First-principles data

Within r2SCAN, Ir3TaO8 (space group R-3) is found to have a volume of 10 Å³ per atom.

FeLuSr2O6 (space group Fm-3m) was studied in r2SCAN, where its density equals 6.572 g/cm³, its mean distance to the nearest neighbour equals 2.074 Å, its lattice constant a equals 7.976 Å and its mean distance from the Lu site to its 6 nearest neighbours equals 2.138 Å.

Within PBEsol, RuPrBa2O6 (space group P4/mmm) (+4.5% uniaxial strain along [100], other dimensions held) (remark: doubtful) is found to have a density of states within about 0.2 eV of the Fermi level of 0.604 states/eV per atom, a spin polarisation near the Fermi level of 7.93 % and an energy relative to the unstrained cell of 19.53 meV/atom.

Within MS2, Ir3Co (space group Pm-3m) is found to have a density of states within about 0.2 eV of the Fermi level of 1.263 states/eV per atom and a mean Fermi velocity of 4.267 10⁵ m/s.

YMg4Se5 (space group I4/mmm) was studied in PBEsol, where its density of states within about 0.2 eV of the Fermi level equals 0.201 states/eV per atom.

Bi4AgPd3Sr2 (space group P-4m2) was studied in mBEEF, where its calculated band gap equals 0.0 eV.

Ba3La6CoCu2 (space group P-31c) was studied in r2SCAN+rVV10, where its formation energy equals 0.1 eV per atom.

Within HSE06, Na2CuBi3ZrS8 (space group C2/m) is found to have a calculated band gap of 1.6 eV.

Within PBEsol, Cu4Ni (space group P42/m) (at 12 GPa) is found to have a density of states within about 0.4 eV of the Fermi level of 0.461 states/eV per atom.

Cu7Ni2 (space group Immm) was studied in PET-OMat-S (machine-learned potential), where its formation energy equals 0.0 eV per atom.

InTe2 (space group P-3m1) (-1% biaxial strain in the (10-10) plane) was studied in PBEsol, where its density of states within about 0.2 eV of the Fermi level equals 0.530 states/eV per atom, its mean Fermi velocity equals 8.208 10⁵ m/s, its energy relative to the unstrained cell equals 1.275 meV/atom and its mean in-plane stress, positive in tension equals -0.698 GPa.

Within rVV10, C7H9NO2S (space group P1) (remark: doubtful: the cell isn't fully relaxed) is found to have a mean electron effective mass of 1.87 electron masses.